DFT results

gas-phase oxidative addition IrCp(CO) + NH3 → IrH(NH2)Cp(CO); PBE0-D3(BJ)//ωB97X-D3(BJ) (remark: the same calculation in ωB97M-V missed its lab check on activation energies; strong spin-orbit coupling is left out); enthalpy of the singlet transition state relative to the separated reactants at 298 K -51.9 kJ/mol
the gas-phase reaction HCOOH → H2O + CO; rev-vdW-DF2//PBE0-D3(BJ) (remark: the same calculation in ωB97M-V missed its lab check on main-group barriers); activation enthalpy at 298 K (one step) 252.7 kJ/mol
oxidative addition reaction Mo(C6H6)(CO)2 + NH3 → MoH(C6H6)(NH2)(CO)2 in the gas phase; r2SCAN-D4//ωB97X-D3(BJ) (remark: the same calculation in ωB97M-V missed its lab check on activation energies); enthalpy of the singlet transition state relative to the separated reactants at 298 K 12.8 kJ/mol
the gas-phase abstraction SiH2Cl2 + H → SiHCl2 + H2; PW6B95-D3(BJ)//ωB97X-D3(BJ) (remark: the same calculation in ωB97M-V missed its lab check on activation energies); ΔH‡ (298 K, doublet path, vs. separated reactants) 4.6 kJ/mol
the gas-phase reaction SiI3OCH3 → SiHI3 + HCHO; CCSD(T)//PBE0-D3(BJ) (remark: the same calculation in ωB97M-V missed its lab check on main-group barriers); activation enthalpy at 298 K (one step) 327.8 kJ/mol
gas-phase reaction SiH3(hmds) → SiH2 + SiMe3(NHSiMe3), hmds: bis(trimethylsilyl)amido; r2SCAN-D4//PBE0-D3(BJ) (remark: not checked against measurements; the saddle lies below the separated products); enthalpy of activation at 298 K (one step) 275.9 kJ/mol
gas-phase reaction InMe2(NEtMe) → InHMe2 + MeN=CHMe; ωB97M-V//PBE0-D3(BJ) (remark: not checked against measurements); enthalpy of activation at 298 K (one step) 130.8 kJ/mol; ΔG^‡ for one step at 298 K, 1 bar 135 kJ/mol; ΔG^‡ for one step at 500 K, 1 bar 136 kJ/mol; ΔG^‡ for one step at 700 K, 1 bar 137 kJ/mol
the gas-phase reaction Zr(vinyl)4 → ZrH(vinyl)3 + C2H2; ωB97M-V (remark: not checked against measurements; the saddle lies below the separated products); enthalpy of activation at 298 K (one step) 152.9 kJ/mol; ΔG^‡ for one step at 298 K, 1 bar 158 kJ/mol; ΔG^‡ for one step at 500 K, 1 bar 160 kJ/mol; ΔG^‡ for one step at 700 K, 1 bar 160 kJ/mol; Δ‡S (one step, 298 K, 1 bar) -17 J/(mol K)
the gas-phase reaction WCl5 + SiF(OSiH3)3 → WCl4F + SiCl(OSiH3)3, second reactant: a molecular model of a fluoride; surface modeled: silica; ωB97M-V//ωB97X-D3(BJ) (remark: not checked against measurements; strong spin-orbit coupling is left out); ΔH‡ (298 K, doublet path, vs. separated reactants) 62.9 kJ/mol
gas-phase ligand exchange between SiCl4 and SiH(CH3)3 to form SiHCl3 and SiCl(CH3)3; CCSD(T)//ωB97X-D3(BJ) (remark: not checked against measurements); enthalpy of the singlet transition state relative to the separated reactants at 298 K 177.0 kJ/mol
gas-phase reaction BiH2(nPr) → BiH + C3H8; CCSD(T)//PBE0-D3(BJ) (remark: not checked against measurements; the products need a change of spin); enthalpy of activation at 298 K (one step) 146.0 kJ/mol
the gas-phase oxidative addition CuCl + HI → CuHClI; CCSD(T)//ωB97X-D3(BJ) (remark: the same calculation in ωB97M-V missed its lab check on activation energies; its basis overbinds saddles with such heavy atoms, so the barrier is probably too low); activation enthalpy at 298 K relative to the separated reactants on the triplet surface 232.6 kJ/mol